DFT results

C7H5Br2NO2 (P-1) (+2% uniaxial strain along [010], other dimensions held) was studied in r2SCAN+rVV10 (remark: doubtful), where its conduction-band effective mass equals 5.62 m_e.